Computed values

crystal & space group & case & method & N vacancy formation energy with RPA correction [eV] \\
\hline
Al2MgN2 & R-3m & point defect V_{N}^{0} & r²SCAN with the RPA's correction & 4.55 \\